Calculated properties

reaction RhCp(CO)2* → Rh(cyclo[CCHCHCHCH])(CO)2* + H* on Rh(211) by harmonic transition-state theory on r2SCAN+rVV10//rev-vdW-DF2 (remark: the same calculation in rev-vdW-DF2 missed its lab check on barriers; the barrier may be too low, as DFT didn't follow the whole path; it probably has a faster way to split; the slab's lower magnetic state isn't used) → log10 of the reverse reaction rate per site in s⁻¹ at unit coverages and 300 °C 8.4, log10 of the fraction of gas-phase collisions with the surface that lead to reaction at 300 °C 0.0
reaction cyclo[CH(Si)CHCHCHCH]* → (Cp)* + Si* on Si-terminated tetragonal MoSi2(112) by harmonic transition-state theory on optB88-vdW//rev-vdW-DF2 (remark: the same calculation in rev-vdW-DF2 missed its lab check on barriers; the surface itself rearranges) → log10 of the reverse reaction rate per site in s⁻¹ at unit coverages and 300 °C 9.5
loss of one H atom from adsorbed SiHI2 to the Co/Si-terminated CoSi2(110) surface, leaving SiI2* and H* by harmonic transition-state theory on RPBE//rev-vdW-DF2 (remark: an adsorbate has partly split) → log10 of the reverse reaction rate per site in s⁻¹ at unit coverages and 300 °C 12.0
the reaction AlH2* → AlH* + H* on Pt(111) by harmonic transition-state theory on rev-vdW-DF2 (remark: this method missed its lab check on barriers) → log10 of the reverse reaction rate per site in s⁻¹ at unit coverages and 300 °C 8.5
Si2H6(ad) + Cl(ad) → SiH3SiH2(ad) + HCl(ad) on IrSi(011) (Si termination, b < a < c) by harmonic transition-state theory on optB88-vdW//rev-vdW-DF2 (remark: the same calculation in rev-vdW-DF2 missed its lab check on barriers; an adsorbate has partly split) → log10 of the reverse reaction rate per site in s⁻¹ at unit coverages and 300 °C -1.4
elementary step AlH2I* → AlH2* + I* on the Al-terminated (110) surface of γ-TiAl by harmonic transition-state theory on optB88-vdW//rev-vdW-DF2 (remark: the same calculation in rev-vdW-DF2 missed its lab check on barriers) → log10 of the reverse reaction rate per site in s⁻¹ at unit coverages and 300 °C 11.9, log10 of the fraction of gas-phase collisions with the surface that lead to reaction at 300 °C 0.0
surface reaction Mo(NH3)(CO)3(ads) → Mo(NH3)(CO)2(ads) + CO(ads) on Mo/N-terminated β-Mo2N(001) by harmonic transition-state theory on optB88-vdW//rev-vdW-DF2 (remark: the same calculation in rev-vdW-DF2 missed its lab check on barriers; the surface itself rearranges; only an estimate, as no saddle converged) → log10 of the reverse reaction rate per site in s⁻¹ at unit coverages and 300 °C 6.1
MoOCl3* → MoOCl2* + Cl* on Mo(111) by harmonic transition-state theory on RPBE//rev-vdW-DF2 (remark: it probably has a faster way to split; no saddle, as the path falls straight to the products; a reactant or product has no intact minimum; further bonds break past the saddle) → log10 of the reverse reaction rate per site in s⁻¹ at unit coverages and 300 °C 1.9
OOH* → OH* + O* on Ru(0001) by harmonic transition-state theory on rev-vdW-DF2 (remark: this method missed its lab check on barriers; the path may not begin at the reactant's pose; no saddle was found on the path) → log10 of the reverse reaction rate per site in s⁻¹ at unit coverages and 300 °C -18.0
the reaction AlH(CH3)2Cl* → AlH(CH3)2* + Cl* on Al-terminated θ-CuAl2(001) by harmonic transition-state theory on rev-vdW-DF2 (remark: this method missed its lab check on barriers) → log10 of the reverse reaction rate per site in s⁻¹ at unit coverages and 300 °C 11.0
the reaction cyclo[CH2CH2CH2CH2CH2CH2]* → cyclo[CH2CH2CH2CH2CH2CH]* + H* on Cu(111) by harmonic transition-state theory on RPBE//rev-vdW-DF2 → log10 of the reverse reaction rate per site in s⁻¹ at unit coverages and 300 °C 9.5, log10 of the fraction of gas-phase collisions with the surface that lead to reaction at 300 °C -20.4
the reaction Mo((CH3)3CN)(N(CH3)2)* → Mo(N(CH3)2)* + (CH3)3CN* on Si-terminated Mo5Si3(110) by harmonic transition-state theory on RPBE//rev-vdW-DF2 (remark: no saddle was found on the path) → log10 of the reverse reaction rate per site in s⁻¹ at unit coverages and 300 °C 5.1